Ge2TcO6 [Pbcn, #60] by r²SCAN -> computed E_g 1.58 eV
cubic dicalcium silicide, carriers: holes by HSE06 -> m_h* in the lightest direction (HSE06) 2.55 m₀, HSE06 hole effective mass along the heaviest direction 2.55 m₀, assured DOS mass m_d* for holes from HSE06 23.95 m₀, HSE06 hole complexity factor 28.7, assured hole Fermi surface complexity factor (HSE06) 28.7, minimum vertical separation between the two highest valence bands near the VBM (HSE06) 0.00 eV
Ca9SiSb2N2 [P-3m1, #164], wavelength: 589 by HSE06 with independent particles, at long wavelengths -> static refractive index (HSE06, independent-particle approximation) 3.14, static birefringence Δn (HSE06, IPA) 0.010
NdHfAl2 [R-3m] by r²SCAN -> theoretical density 7.03 g/cm3, formation energy with respect to competing phases 46 meV per atom, density of states at the Fermi level 0.54 per eV per atom